formula; symmetry; system; functional; electron affinity [eV]
HNiOCl; R3m; (010) surface, 9.7 Å film; r2SCAN; 4.89
Ba2 F6 Pb1; Immm; (100) surface plane, thickness t = 6.4 Å; r2SCAN; 0.61
Cd2 Hg1 S1 Se2; P3m1; (11-20) surface plane, thickness t = 4.3 Å; vdW-DF-cx; 4.09
Al1 As5 In4; I-4; (100) surface plane, thickness t = 14.2 Å; N12-SX; 3.31
K1 Li1 Te2 Zn1; I-4m2; (100) surface plane, thickness t = 17.3 Å; r2SCAN; 2.88
Cs1 In1 P2 Zn1; C2/m; (010) surface plane, thickness t = 6.2 Å; HISS; 3.42
β-LiAlH4; -; (001) surface plane, thickness t = 10.4 Å; PBEsol; 2.47
Ca1 Rb2 Se4 Zn2; C2/m; (010) surface plane, thickness t = 8.2 Å; PBEsol; 2.85